Task: estimate the r2SCAN meta-GGA result for the (100) surface of HfPd4In3 (I4/mmm) (11.6 Å film).
Answer: specific surface energy 1.1 J/m^2

Task: estimate the HISS result for the point defect Se_S in La8P3NS3 (R-3m) (1 out of 6).
Answer: N(E) within ~0.4 eV of EF 0.508 states/eV per atom

Task: estimate the HISS result for the point defect Mo_W in TaW2 (I4/mmm) (1 out of 18).
Answer: N(E) within ~0.4 eV of EF 0.393 states/eV per atom

Q: What does SevenNet-l3i5 (machine-learned potential) give for ordered ZnLuAl0.5Ga0.5SeTe3 (P1)?
A: The E_f is -0.7 eV atom⁻¹.

Task: estimate the HSE06 hybrid DFT result for the point defect Al_Ge in Ca2PtGe3 (P6/mmm) (1 out of 12).
Answer: N(E) within ~0.4 eV of EF 0.251 states/eV per atom

Q: What does r2SCAN+SOC give for the point defect I_S (site 1 of 2) in a sheet of ordered MoSSe0.5Te0.5 (1 out of 12) (remark: doubtful)?
A: The electron work function is 3.7 eV.

Q: What does N12 give for In2FeCo9N3 (P-3m1) (remark: doubtful: it includes the strain energy of another functional's geometry)?
A: The E_f is -0.1 eV atom⁻¹.

Task: estimate the PET-OMat-S (machine-learned potential) result for the (100) surface of InCu3Au4Sn4 (C2/m) (19.9 Å film).
Answer: specific surface energy 0.5 J/m^2

Q: What does HSE06 hybrid DFT give for RbO8 (C2/m) (remark: doubtful: it includes the strain energy of another functional's geometry)?
A: The E_f is 0.1 eV atom⁻¹.

Q: What does HSE12s give for the (010) surface of Cs6AlSb3 (P2_1/m) (9.7 Å thick film)?
A: The ionization potential is 2.2 eV.

Q: What does r2SCAN+D4 give for the (101) surface of NaBeP (P4/nmm) (13.0 Å film)?
A: The ionization potential is 4.5 eV.

Task: estimate the HSE06 hybrid DFT result for CsCO3 (R-3c).
Answer: calculated band gap 0.0 eV

Q: What does HSE03 give for the neutral point defect Se_Pt (site 1 of 3) in ordered PtS0.8Se1.2 (P-3m1) (45 atoms per supercell)?
A: The calculated widest band gap in the vicinity of the Fermi level is 0.417 eV and the calculated HOMO-LUMO energy gap ΔEHL is 0.417 eV.

Q: What does HSE06 hybrid DFT give for the (10-10) surface of Hf2ZrC2N (P-3m1) (8.4 Å thick film)?
A: The electron work function is 4.6 eV.

Q: What does r2SCAN meta-GGA give for a neutral As vacancy (next to 1 Al and 3 Ga) in Ga3Al5P4As4 (R3m) (48-atom cell)?
A: The average outward displacement of the defect's nearest neighbors is -0.278 Å and the largest atomic shift in the host crystal is 0.666 Å.

Task: estimate the r2SCAN meta-GGA result for the (110) surface of MoPt5Cu4 (P4/mmm) (5.8 Å film).
Answer: N(E) within ~0.2 eV of EF 0.752 states/eV per atom

Q: What does DFT (PBEsol) give for the point defect Mn_Ag (site 1 of 3) in ordered Ag3Ta0.5Nb0.5Te4 (P-4m2) (1 out of 12)?
A: The net μ_spin per cell is 4 μB and the largest on-site spin moment is 3.493 μB.

Q: What does DFT (PBEsol) give for Nb2Co3Cu (R-3m)?
A: The N(E) within ~0.4 eV of EF is 1.414 states/eV per atom.

Task: estimate the optB88-vdW result for the point defect Hf_Zr in Zr2Pd9Ga (P4/mmm) (1 out of 4) (remark: doubtful: it includes the strain energy of another functional's geometry).
Answer: ΔE_sub -0.3 eV

Q: What does PET-MAD-S 1.6+D3(BJ) (machine-learned potential) give for TaNbP2 (C2)?
A: The K0 is 172 GPa.

Task: estimate the N12 result for the point defect Si_Al in Mo3Co3Al2 (R32) (1 out of 8) (remark: doubtful: it includes the strain energy of another functional's geometry).
Answer: ΔE_sub -0.3 eV

Q: What does DFT (PBEsol) give for a (110) film of HfTiMoNi (about 9 Å thick)?
A: The calculated band gap is 0.0 eV.

Q: What does PET-OMat-S+D3(BJ) (machine-learned potential) give for MgBe2Te3 (Cc) (remark: without LO-TO splitting)?
A: The highest phonon wavenumber at q = 0 (without LO–TO splitting) is 478 cm⁻¹.

Task: estimate the GAM result for the neutral point defect Cu_La (15-fold site) in La3Fe2Cu2Si4 (Immm) (33 atoms per supercell).
Answer: N(E) within ~0.4 eV of EF 0.727 states/eV per atom

Task: estimate the PBEsol+DMFT result for the (110) surface of half-Heusler ScNiBi (F-43m) (6.5 Å film).
Answer: largest persistent d-electron local moment in the paramagnet 0.030 μB and largest instantaneous d-shell moment m_inst 0.957 μB

Q: What does HSE06 hybrid DFT give for the (100) surface of Mg3PdCu (Cmcm) (6.7 Å thick film) (remark: doubtful: it includes the strain energy of another functional's geometry)?
A: The specific surface energy is 1.0 J/m^2.

Q: What does HSE06+D3(BJ) give for In4Ga2Se5S (P3m1)?
A: The calculated widest band gap in the vicinity of the Fermi level is 1.246 eV and the calculated HOMO-LUMO energy gap ΔEHL is 1.246 eV.

Task: estimate the r2SCAN meta-GGA result for the neutral point defect V_Si in ScFe4Si2 (P4_2/mnm) (28-site supercell, all Δμ = 0 relative to the elemental phases) (remark: doubtful: it includes the strain energy of another functional's geometry).
Answer: defect formation enthalpy ΔHf 2.2 eV

Q: What does DFT (PBEsol) give for the point defect Cl_O (site 11 of 14) in lanthanum pyrosilicate (P1) (1 out of 28)?
A: The ΔE_sub is 5.6 eV.

Q: What does r2SCAN meta-GGA give for the point defect Cu_Au (11-fold site) in CoAu2In2 (P3m1) (1 out of 12)?
A: The a is 4.440 Å, the c is 5.578 Å, the doped-site bond distance d_avg, averaged over the 11 nearest neighbours is 2.813 Å and the relative change in mean atomic volume is -1.088 %.

Task: estimate the DFT (PBEsol) result for Ti-site vanadium (site 2 of 2) in β-bismuth tetratitanate (1 out of 8).
Answer: a 14.62 Å, cell length b 3.776 Å, c 10.08 Å, doped-site bond distance d_avg, averaged over the 6 nearest neighbours 1.944 Å and relative change in mean atomic volume -0.913 %

Task: estimate the r2SCAN meta-GGA result for the point defect Ru_Cu in tetragonal copper cadmium germanium selenide (6.25% Ru doping).
Answer: calculated HOMO-LUMO energy gap ΔEHL 0.000 eV